Computed values

low-density a-InGaZnO4 model with ρ = 5.24 g·cm⁻³, O atom (bonded to 1 Ga and 2 Zn; 3.43 Å from the defect) at an O vacancy (charge 0; the missing O was bonded to 1 In and 3 Zn; nearest metals Zn at 1.8 Å, In at 1.9 Å, Zn at 2.3 Å and Zn at 2.7 Å) by r2SCAN (remark: such values missed their lab check; a learned potential made the glass) => ¹⁷O C_Q 5.14 MHz, EFG asymmetry parameter η 0.42